First-principles data

1. CoNi3 (space group Pmmm, No. 47): DFT (r2SCAN) magnetic moment per atom 1.0 μB/atom; vs observed: Co0.25Ni0.75 (alloy, Fm-3m): saturation moment per atom = 0.89 μB
2. Sc2HfCo3 (space group P4/mmm, No. 123): DFT (r2SCAN) magnetic moment per atom 0.2 μB/atom
3. VNiRh2 (space group P4/mmm, No. 123): DFT (r2SCAN) magnetic moment per atom 0.2 μB/atom
4. BiNiIrO6 (space group P4_2nm, No. 102): r²SCAN+U magnetic moment per atom 0.0 μB/atom
5. Ti2Co2RhIrSi2 (space group P-4m2, No. 115): DFT (r2SCAN) magnetic moment per atom 0.5 μB/atom
6. Ti2Nb3Zn2 (space group C2/m, No. 12): DFT (r2SCAN) magnetic moment per atom 0.3 μB/atom
7. CaCuGe2O6 (space group C2/c, No. 15): r²SCAN+U magnetic moment per atom 0.1 μB/atom
8. FeCoIr3 (space group R3m, No. 160): DFT (r2SCAN) magnetic moment per atom 0.2 μB/atom
9. CeAuCd (space group P-62m, No. 189): DFT (r2SCAN) magnetic moment per atom 0.4 μB/atom
10. Y4Ag3Zn (space group Pmm2, No. 25): DFT (r2SCAN) magnetic moment per atom 0.0 μB/atom
11. AgCu3F7 (space group C2/m): r²SCAN+U magnetic moment per atom 0.0 μB/atom
12. SrPaBr6 (space group C2/c): r²SCAN+rVV10 magnetic moment per atom 0.1 μB/atom
13. Fe6Ni5Ga (space group Immm, No. 71): DFT (r2SCAN) magnetic moment per atom 1.7 μB/atom
14. LaCu2Sb2O4Se2 (space group I4/mmm): r²SCAN+rVV10 magnetic moment per atom 0.0 μB/atom
15. Zr6Co16Al7 (space group Fm-3m): DFT (r2SCAN) magnetic moment per atom 0.0 μB/atom
16. NaMgTiCl6 (space group C2/c, No. 15): r²SCAN+U magnetic moment per atom 0.1 μB/atom